Computed values

orthorhombic La2CuO4
functional: r²SCAN
number of 5d electrons per lanthanum atom in filled states: 1.2
centre of gravity of the occupied La 5d states with respect to the top of the valence band: -3.46 eV
number of 4f electrons per lanthanum atom in filled states: 0.2
centre of gravity of the occupied La 4f states with respect to the top of the valence band: -2.56 eV
number of 3d electrons per copper atom in filled states: 9.2
centre of gravity of the occupied Cu 3d states with respect to the top of the valence band: -2.49 eV

tetragonal BaIn2Ga2 (I4/mmm)
functional: r²SCAN
number of 4s electrons per gallium atom in filled states: 1.2
occupied Ga 4s band centre relative to EF: -5.98 eV
number of 4p electrons per gallium atom in filled states: 2.2
occupied Ga 4p band centre relative to EF: -2.89 eV

triclinic C12H11CdN5O6 (P-1)
functional: r2SCAN+rVV10
number of 4d electrons per cadmium atom in filled states: 10
centre of gravity of the occupied Cd 4d states with respect to the top of the valence band: -6.47 eV
number of 2p electrons per carbon atom in filled states: 2.8
centre of gravity of the occupied C 2p states with respect to the top of the valence band: -4.87 eV
number of 2p electrons per oxygen atom in filled states: 4.5
centre of gravity of the occupied O 2p states with respect to the top of the valence band: -3.13 eV

cubic TaNb6Sn (Pm-3)
functional: r²SCAN
number of 5p electrons per tin atom in filled states: 2.9
occupied Sn 5p band centre relative to EF: -3.23 eV

orthorhombic Ti5Ga6 (Immm)
functional: r²SCAN
number of 3d electrons per titanium atom in filled states: 3.0
occupied Ti 3d band centre relative to EF: -1.54 eV
number of 4s electrons per gallium atom in filled states: 1.1
occupied Ga 4s band centre relative to EF: -6.92 eV
number of 4p electrons per gallium atom in filled states: 2.3
occupied Ga 4p band centre relative to EF: -3.28 eV

Co3Ir (I4/mmm)
functional: r²SCAN
number of 3d electrons per cobalt atom in filled states: 7.7
occupied Co 3d band centre relative to EF: -2.99 eV
number of 5d electrons per iridium atom in filled states: 8.1
occupied Ir 5d band centre relative to EF: -3.51 eV

Sr3In3Ga (C2/m)
functional: r²SCAN
number of 4p electrons per gallium atom in filled states: 2.6
occupied Ga 4p band centre relative to EF: -2.33 eV

monoclinic Ba3Pt2Sn4 (C2/m)
functional: r²SCAN
number of 5p electrons per barium atom in filled states: 6.0
occupied Ba 5p band centre relative to EF: -13.71 eV
number of 5d electrons per platinum atom in filled states: 9.3
occupied Pt 5d band centre relative to EF: -2.81 eV
number of 5s electrons per tin atom in filled states: 1.6
occupied Sn 5s band centre relative to EF: -7.23 eV

trigonal AcAlWO6 (P-31c)
functional: r²SCAN
number of 5d electrons per tungsten atom in filled states: 3.0
centre of gravity of the occupied W 5d states with respect to the top of the valence band: -4.17 eV
number of 2p electrons per oxygen atom in filled states: 4.9
centre of gravity of the occupied O 2p states with respect to the top of the valence band: -2.14 eV

orthorhombic Co3Al (Cmcm)
functional: r²SCAN
number of 3d electrons per cobalt atom in filled states: 7.8
occupied Co 3d band centre relative to EF: -2.96 eV
number of 3p electrons per aluminum atom in filled states: 2.7
occupied Al 3p band centre relative to EF: -4.33 eV

triclinic Au7In3 (P-1)
functional: r²SCAN
number of 5d electrons per gold atom in filled states: 9.7
occupied Au 5d band centre relative to EF: -4.59 eV
number of 5s electrons per indium atom in filled states: 1.4
occupied In 5s band centre relative to EF: -5.78 eV
number of 5p electrons per indium atom in filled states: 2.2
occupied In 5p band centre relative to EF: -3.92 eV

orthorhombic Ti2Rh5Ir (Pbam)
functional: r²SCAN
number of 3d electrons per titanium atom in filled states: 2.8
occupied Ti 3d band centre relative to EF: -2.41 eV
number of 4d electrons per rhodium atom in filled states: 8.2
occupied Rh 4d band centre relative to EF: -2.85 eV
number of 5d electrons per iridium atom in filled states: 7.9
occupied Ir 5d band centre relative to EF: -3.20 eV

monoclinic Zr2TiNi3PdAs4 (Pm)
functional: r²SCAN
number of 4d electrons per palladium atom in filled states: 9.2
occupied Pd 4d band centre relative to EF: -3.82 eV
number of 4s electrons per arsenic atom in filled states: 1.6
occupied As 4s band centre relative to EF: -12.24 eV
number of 4p electrons per arsenic atom in filled states: 3.8
occupied As 4p band centre relative to EF: -4.38 eV

tetragonal Mg3Pd12Te (P4/mmm)
functional: r²SCAN
number of 4d electrons per palladium atom in filled states: 9.4
occupied Pd 4d band centre relative to EF: -2.60 eV
number of 5s electrons per tellurium atom in filled states: 1.8
occupied Te 5s band centre relative to EF: -12.34 eV
number of 5p electrons per tellurium atom in filled states: 3.8
occupied Te 5p band centre relative to EF: -5.47 eV

Sc2Zr3Sb3 (P63/mcm)
functional: r²SCAN
number of 3d electrons per scandium atom in filled states: 2.1
occupied Sc 3d band centre relative to EF: -1.99 eV
number of 4d electrons per zirconium atom in filled states: 3.2
occupied Zr 4d band centre relative to EF: -1.99 eV
number of 5s electrons per antimony atom in filled states: 1.5
occupied Sb 5s band centre relative to EF: -10.50 eV

trigonal SbSeF (P3m1)
functional: r2SCAN+rVV10
number of 2p electrons per fluorine atom in filled states: 5.6
centre of gravity of the occupied F 2p states with respect to the top of the valence band: -4.78 eV

orthorhombic ScPtGaGe (Cmc21)
functional: r²SCAN
number of 4p electrons per gallium atom in filled states: 2.4
occupied Ga 4p band centre relative to EF: -4.29 eV
number of 4s electrons per germanium atom in filled states: 1.3
occupied Ge 4s band centre relative to EF: -9.76 eV
number of 4p electrons per germanium atom in filled states: 2.9
occupied Ge 4p band centre relative to EF: -4.41 eV

C6H11Cl5OZr (P-1)
functional: r2SCAN+rVV10
number of 2p electrons per oxygen atom in filled states: 4.6
centre of gravity of the occupied O 2p states with respect to the top of the valence band: -4.19 eV
number of 3p electrons per chlorine atom in filled states: 5.3
centre of gravity of the occupied Cl 3p states with respect to the top of the valence band: -1.28 eV

orthorhombic SrPt2Ga5 (Immm)
functional: r²SCAN
number of 5d electrons per platinum atom in filled states: 9.0
occupied Pt 5d band centre relative to EF: -4.03 eV
number of 4s electrons per gallium atom in filled states: 1.1
occupied Ga 4s band centre relative to EF: -6.57 eV
number of 4p electrons per gallium atom in filled states: 2.2
occupied Ga 4p band centre relative to EF: -3.74 eV

Cs2UI5Cl (I4mm)
functional: r2SCAN+U
number of 5p electrons per cesium atom in filled states: 6.0
centre of gravity of the occupied Cs 5p states with respect to the top of the valence band: -7.56 eV
number of 6d electrons per uranium atom in filled states: 2.4
number of 5f electrons per uranium atom in filled states: 2.8
centre of gravity of the occupied U 5f states with respect to the top of the valence band: -0.63 eV
number of 5p electrons per iodine atom in filled states: 5.4

cubic VRuRhAl (F-43m)
functional: r²SCAN
number of 3d electrons per vanadium atom in filled states: 3.7
occupied V 3d band centre relative to EF: -2.68 eV
number of 4d electrons per ruthenium atom in filled states: 7.5
occupied Ru 4d band centre relative to EF: -3.21 eV
number of 4d electrons per rhodium atom in filled states: 8.3
occupied Rh 4d band centre relative to EF: -3.80 eV

β-CdUO4
functional: r²SCAN
number of 4d electrons per cadmium atom in filled states: 9.9
centre of gravity of the occupied Cd 4d states with respect to the top of the valence band: -6.20 eV
number of 6d electrons per uranium atom in filled states: 1.6
centre of gravity of the occupied U 6d states with respect to the top of the valence band: -3.13 eV
number of 5f electrons per uranium atom in filled states: 2.5
centre of gravity of the occupied U 5f states with respect to the top of the valence band: -1.72 eV

rhombohedral AgZn2Ga (R3m)
functional: r²SCAN
number of 4p electrons per gallium atom in filled states: 2.6
occupied Ga 4p band centre relative to EF: -4.39 eV

VRh6Zn (P4/mmm)
functional: r²SCAN
number of 3d electrons per vanadium atom in filled states: 3.7
occupied V 3d band centre relative to EF: -2.40 eV
number of 4d electrons per rhodium atom in filled states: 8.3
occupied Rh 4d band centre relative to EF: -2.87 eV
number of 3d electrons per zinc atom in filled states: 10
occupied Zn 3d band centre relative to EF: -7.06 eV

cubic CrMnIrAl (F-43m)
functional: r²SCAN
number of 3p electrons per aluminum atom in filled states: 2.5
occupied Al 3p band centre relative to EF: -3.86 eV

monoclinic K2Cd2OSe2 (C2/m)
functional: r2SCAN+rVV10
number of 4p electrons per selenium atom in filled states: 5.2
centre of gravity of the occupied Se 4p states with respect to the top of the valence band: -1.56 eV

hexagonal ordered Sr0.5Ca0.5Te (P63/mmc)
functional: r2SCAN+rVV10
number of 5s electrons per tellurium atom in filled states: 1.8
centre of gravity of the occupied Te 5s states with respect to the top of the valence band: -10.03 eV
number of 5p electrons per tellurium atom in filled states: 5.4
centre of gravity of the occupied Te 5p states with respect to the top of the valence band: -1.60 eV

monoclinic C4H5N3S (P21/c)
functional: r2SCAN+rVV10
number of 3p electrons per sulfur atom in filled states: 3.8
centre of gravity of the occupied S 3p states with respect to the top of the valence band: -2.61 eV

tetragonal Zr4NbAu3 (P4/mmm)
functional: r²SCAN
number of 4d electrons per zirconium atom in filled states: 3.1
occupied Zr 4d band centre relative to EF: -1.98 eV
number of 4d electrons per niobium atom in filled states: 4.4
occupied Nb 4d band centre relative to EF: -1.36 eV
number of 5d electrons per gold atom in filled states: 9.5
occupied Au 5d band centre relative to EF: -5.23 eV

tetragonal ordered AuIn0.5Ga0.5Te2 (I-4)
functional: r2SCAN+rVV10
number of 5d electrons per gold atom in filled states: 9.8
occupied Au 5d band centre relative to EF: -4.07 eV
number of 5s electrons per indium atom in filled states: 1.2
occupied In 5s band centre relative to EF: -6.49 eV
number of 5p electrons per indium atom in filled states: 1.7
number of 4s electrons per gallium atom in filled states: 1.2

GaCr5Se8 (C2/m)
functional: r²SCAN
number of 4s electrons per gallium atom in filled states: 1.9
centre of gravity of the occupied Ga 4s states with respect to the top of the valence band: -4.94 eV
number of 4p electrons per gallium atom in filled states: 0.8
number of 3d electrons per chromium atom in filled states: 4.7
centre of gravity of the occupied Cr 3d states with respect to the top of the valence band: -2.41 eV
number of 4p electrons per selenium atom in filled states: 4.6

hexagonal MnPt5 (P-62m)
functional: r²SCAN
number of 3d electrons per manganese atom in filled states: 5.4
occupied Mn 3d band centre relative to EF: -2.83 eV
number of 5d electrons per platinum atom in filled states: 9.0
occupied Pt 5d band centre relative to EF: -3.30 eV